Simulation summary

When a freestanding sheet of ClHf<sub>2</sub>I<sub>3</sub>P<sub>4</sub>Zr<sub>2</sub> is calculated with GGA-PBEsol (remark: doubtful), the ionization potential (IP) is 5.48 eV.
We ran GGA-PBEsol on a h-Al<sub>2</sub>Ti(010) slab (18.1 Å film) and found that its E<sub>vac</sub> − E<sub>F</sub> is 4.32 eV.
When an IrNiSi<sub>2</sub>Ti<sub>2</sub>(100) slab in Pmn2<sub>1</sub>, No. 31 (5.6 Å film) is calculated with LDA (remark: doubtful: it includes the strain energy of another functional's geometry), the surface energy per unit area is 2.85 J/m^2.
When a GdKO<sub>2</sub>(11-20) slab in R-3m, No. 166 (3.5 Å film) is calculated with GGA-PBEsol, the ionization potential (IP) is 3.37 eV.